DFT results

Compound & Symmetry & System & Functional & Remark & Result \\
\hline
hexagonal wurtzite Al0.86B0.14N(0001) slab between the Ta-terminated (111) surfaces of two TaN electrodes shorted together & - & 8 cation planes thick, ordered alloy with zigzag chains of the rarer cation, rock-salt TaN strained to fit the film, single domain, at the interface that the polarization points away from & r2SCAN+rVV10 & not checked against measurements; an interface reacted & interfacial separation (outermost film cations to first electrode plane) 2.54 Å; rumpling of the electrode's first atomic plane 0.46 Å; Bader charge summed over the near half of the electrode, per interface area 5.14 e/nm²; average Bader charge per N atom in the film's outermost N layer -2.21 e; Δz_max of the film's N beyond its outermost cations 0.86 Å \\
SiCl4 adsorbate on a tetragonal MoSi2(112) slab with Si termination and a pre-existing Cl adlayer of 8.1 atoms nm⁻² & - & surface cell area 1.24 nm² & rev-vdW-DF2 & this method missed its lab check on clean surfaces; the surface itself rearranges; the layer has a lower arrangement that the search missed; may include a further rebuilding of the surface & adsorption energy ΔE_ads (exothermic negative) -0.36 eV; adsorption energy relative to that on the clean surface (positive = destabilized) 0.05 eV \\
Mn-for-Al substitution at the Σ7 [-111] (321) symmetrical tilt GB of RuAl (CsCl prototype) & - & number of solute atoms per unit GB area = 1.0 nm⁻² & r2SCAN + Landauer transport & this method missed its lab check on pure metals' clean boundaries; the solute hardly binds there; the solute's site lies off the boundary plane; what a magnetic solute adds depends strongly on the functional; may not be converged & specific resistance of the spin-up channel 2.59 fΩ m²; RA of the spin-down channel alone 2.62 fΩ m² \\
Si on Ga's site with added H near the interface of pseudomorphic Al0.25Ga0.75N on GaN(0001) & - & 4.2 Å into the Al0.25Ga0.75N from interface 1, the Ga face, (0001), of GaN against Al0.25Ga0.75N & hybrid DFT (HSE06) & one site in one model; the passivant doesn't stay bonded at the defect; its depth differs with its charge; not checked against measurements & binding energy relative to an isolated H atom (positive if bound) with the Fermi level at the valence band maximum of GaN 2.83 eV; E_bind(H) (isolated-atom reference, exothermic positive, EF at midgap of GaN) 1.22 eV \\
Si(100)-2×1 with the dangling bond of every dimer atom saturated by one Br & - & etch step (*Si)SiBr3 + Cl2(g) → *SiCl + SiBr3Cl(g) (Cl2 breaking the last Si-Si back bond; once the site has reacted with 2 Br2), 1.18 nm² surface cell & r2SCAN+rVV10 & includes the strain of a crowded layer; its k-points omit Γ, so the gap may be too wide & HOMO level of the slab before the etch step (E_vac = 0) -6.15 eV; LUMO level of the slab before the etch step (E_vac = 0) -4.56 eV \\
bare W(110) & - & band of the Hf-Cl stretch of Cl bonded to Hf (one mode per cell) at the reacting site after the step HfCl4 → HfCl3* + Cl*, 1.1 nm² cell & rev-vdW-DF2 & the product may have lower forms & mean bond length ⟨r⟩ of the stretching bonds 2.342 Å \\
amorphous SiO2 with 4.1 F/nm² & - & etch step (*O)SiF3 + Cl2(g) → *OCl + SiClF3(g) (Cl2 breaking the last Si-O back bond; once the site has reacted with 1 HF), Si site with initial d(Si–F) = 1.56, 1.56, 1.57 Å and d(Si–O) = 1.60 Å, 1.45 nm² supercell & transition-state theory on r2SCAN+rVV10 & this method missed its lab check on barriers; a lower path may exist; one patch of a glass that a learned potential made; one site of one small amorphous model; the surface is metastable, as it has a lower form & log10 of the pseudo-first-order rate constant in s⁻¹ per free site, from the gas at 1 Torr and 25 °C -46.3; log10 of the pseudo-first-order rate constant in s⁻¹ per free site, from the gas at 1 Torr and 250 °C -25.5; log10 of the pseudo-first-order rate constant in s⁻¹ per free site, from the gas at 1 Torr and 600 °C -14.3; log10 of the first-order rate constant in s⁻¹ for reaction of the adsorbed reactant at 25 °C -40.1; log10 of the first-order rate constant in s⁻¹ for reaction of the adsorbed reactant at 250 °C -18.0 \\
monoclinic HfO2 & - & S incorporated on the O sublattice neighboring S incorporated on the O sublattice, charge -1, spin 1/2, on the O site with 3 Hf at a mean 2.08 Å and the O site with 3 Hf at a mean 2.08 Å, about C1 symmetry, nucleus: Hf with 5 O at 2.08 to 2.38 Å and 2 S at 2.41 to 2.45 Å, with the most spin & hybrid DFT (HSE06) & - & Voronoi spin population of the atom 0.282 electrons; PAW-sphere s spin population of the atom 0.003 electrons; local p-channel spin population (PAW-sphere projection) 0.005 electrons; atomic d spin population ρd (PAW sphere) 0.223 electrons \\
alpha-Al2O3 & - & Ga incorporated on the Al sublattice, relaxed off-site Ga configuration, -2 charge state & HSE06 (partly with r2SCAN force constants) + T-matrix & not checked against measurements; the defect's scattering is probably a little low; a charged defect's resonance can depend on the cell's size & frequency of the lowest phonon-scattering resonance, sharp or broad, determined from scattering phase shifts 3.2 THz \\
aqueous [Mn(C4H3O6)(H2O)3]⁻ ion & - & octahedral, sextet, ligand bound by 1 alcohol O and 2 carboxyl O, protonated at alcohol O; ligand, in any protonation state: L-tartrate & ωB97M-V/SMD//B3LYP-D4 with no outer waters & - & HOMO energy level (E_HOMO) -8.076 eV; E(LUMO) (may correspond to a diffuse state) 0.610 eV; ΔE_solv (continuum model) -503.1 kJ mol⁻¹; total dipole moment (COM origin) 25.25 D \\
HCOOH adsorbed on Rh(111) precovered with hexafluoroacetylacetonate at 1.3 per nm² & - & 1.57 nm² cell, hfac: hexafluoroacetylacetonate & r2SCAN+rVV10//rev-vdW-DF2 & the same calculation in rev-vdW-DF2 missed its lab check on clean surfaces; the slab's lower magnetic state isn't used & adsorption energy ΔE_ads (exothermic negative) -1.12 eV \\
amorphous Ga-Zn mixed oxide with a molar Ga-to-Zn ratio of 5:1 & - & O atom (of a hydroxyl; neighbours Ga at 1.91 Å (which has 5 O), Zn at 1.91 Å (4 O); H at 0.977 Å; 0.98 Å from the defect) at interstitial H (charge -1; as a hydroxyl; nearest metals Ga at 2.3 Å, Zn at 2.4 Å, Ga at 2.6 Å, Ga at 3.1 Å and Zn at 3.2 Å) & LAK ΔSCF on r2SCAN geometries & a learned potential made the glass; metals trap two of the electrons; without the cell's charged background, about 0.2 eV higher per unit of positive charge & O 1s BE shift vs. mean O BE of the defect-free film 0.96 eV \\
amorphous In-Ga mixed oxide with a molar In-to-Ga ratio of 1:5 & - & O atom (bonded to 1 In and 2 Ga; 2.08 Å from the defect) at an O vacancy (charge +2; the missing O was bonded to 3 Ga; nearest metals Ga at 1.9 Å, Ga at 1.9 Å, Ga at 2.0 Å, Ga at 3.5 Å and Ga at 3.6 Å) & HSE06 on r2SCAN geometries & such values missed their lab check; a learned potential made the glass & ¹⁷O QCC (C_Q) 6.24 MHz \\
monoclinic ZrO2 & P21/c & Cl on O's site next to La on Zr's site, charge -1, spin 1/2, on the O site with 3 Zr at a mean 2.09 Å, about C1 symmetry, nucleus: O with 4 Zr at 2.11 to 2.38 Å, 2.13 Å from the atom with the most spin & r2SCAN on HSE06 geometries & - & Voronoi spin population of the atom 0.063 electrons \\
glassy In2O3 & - & In atom (bonded to 6 O; 3.13 Å from the defect) at interstitial H (charge -1; as H on metal; nearest metals In at 1.7 Å, In at 3.1 Å, In at 3.1 Å, In at 3.2 Å and In at 3.5 Å) & DFT (r2SCAN) & such values missed their lab check, which had only other elements; a learned potential made the glass; usually not the lowest form at this charge; includes a lasting rearrangement of the glass & C_Q (e²qQ/h) of ¹¹⁵In 209 MHz; electric field gradient asymmetry parameter 0.26 \\
cubic ordered AlSb0.125As0.875 & F-43m & Be incorporated on the Al sublattice, ordered alloy, 16e, local environment 3As+1Sb, average bond 2.49 Å & DFT (r2SCAN) & - & minimum Be–As interatomic distance in charge state -1 2.30 Å; off-center distance of the Be dopant, charge state -1 0.02 Å \\
HfO2/SiO2 on a (001)-oriented silicon substrate & - & O atom (bonded to 2 Si at 1.61 to 1.65 Å with an angle of 148°; 2.2 Å from the defect's centre; 1.1 Å into the amorphous SiO2 from the Si/SiO2 interface at the channel's upper face) at an O vacancy (charge 0; 0.1 Å into the amorphous SiO2 from the Si/SiO2 interface at the channel's upper face) in a stack & r2SCAN ΔSCF on HSE06 geometries & atoms' shifts narrowly missed their lab check; one small model of the interface & change in the same atom's O 1s binding energy on introducing the defect -0.08 eV \\
vacancy-compensated Ga-doped Pca2₁ Hf0.75Zr0.25O2, Ga on 6.25% of cation sites and vacancies on 1.56% of O sites & - & zero stress, single Hf23Zr7Ga2O63 SQS, homogeneous polarization switching via the tetragonal phase & r2SCAN+rVV10 & the tetragonal structure is distorted & anion switching displacement relative to the cations (mean) 0.491 Å; path-averaged Z* per anion -1.95 e \\
O2 molecule at an interstitial site in amorphous InGaZnO with an In:Ga:Zn ratio of 2:1:3 & - & mean over sites beside voids & DD-PBE0 & a learned potential made the glass; not checked against measurements, and a related check on crystals missed & effective U parameter (correlation energy) 0.13 eV \\
reaction Ni(tmeda)Cl2(g) + 3/2 [Al(N(CH3)2)3]2(g) → NiAl(s) + 2 Al(N(CH3)2)2Cl(g) + tmeda(g) + 5 CH3NCH2(g) + 5/2 H2(g) & - & tmeda: tetramethylethylenediamine & RPBE//rev-vdW-DF2 & this method missed its lab check, putting depositions too far uphill & electronic energy change of the reaction, ΔE 3.94 eV; Gibbs reaction energy at 200 °C, all gases at 1 bar each -3.56 eV; Gibbs reaction energy at 300 °C, all gases at 1 bar each -4.90 eV; Gibbs reaction energy at 400 °C, all gases at 1 bar each -6.23 eV \\
•In≡P2O dangling bond with an added H, near the Al2O3/InP(001) interface with In termination & - & 0.4 Å into InP from interface 1 (cation-terminated top (001) face of InP, in contact with Al2O3) & DFT (r2SCAN) & one site in one model; includes a wider rearrangement of the stack; a lower structure may be missing; not checked against measurements & defect passivation energy with a reservoir of H2 molecules and a mid-gap Fermi level in InP (negative for an exothermic reaction) 0.02 eV \\
reaction Ti(N(CH3)2)3(Cp)* → Ti(cyclo[CCHCHCHCH])(N(CH3)2)3* + H* on Si/Ti-terminated C54-TiSi2(131) (axes a < b < c) & - & - & RPBE//rev-vdW-DF2 & this method puts whole depositions too far uphill; an adsorbate's ring lies on the surface, and has nearly left its metal & reaction energy E_rxn, non-interacting separate adsorbates -0.16 eV \\
amorphous In-Ga-Zn oxide (In:Ga:Zn = 4:1:1) & - & O atom (neighbours In at 2.03 Å (which has 5 O), In at 2.12 Å (5 O), In at 2.17 Å (5 O); 2.7 Å from the defect) at an O vacancy (charge 0; the missing O was bonded to 3 In; nearest metals In at 1.7 Å, In at 2.1 Å, In at 2.5 Å, In at 3.1 Å and In at 3.1 Å), 1 eV broadening, energy scale calibrated to ZnO's measured peak & LAK with a full core hole on r2SCAN geometries & not checked against measurements; a learned potential made the glass; it may ionize in a larger cell & O K-edge XANES peak height (absolute cross section, peak 1 of 4) 0.87 Mb; O K-edge XAS intensity at the top of peak 2 of 4 (as a cross section) 0.70 Mb; maximum cross-section of the 3rd of 4 peaks in the O K-edge absorption spectrum 0.70 Mb; O K-edge absorption cross section at the 4th of 4 peaks 0.47 Mb \\
wurtzite Al0.67Sc0.33N with 2.08% Ca and 2.08% Si on the cation sublattice & - & zero stress, single Al30Sc16SiCaN48 SQS, homogeneous polarization switching via the nonpolar h-BN-like phase & HSE06 on r2SCAN+rVV10 geometries & not checked against measurements & transition-state energy for polarization switching, relative to the initial polar state 91.5 meV per formula unit \\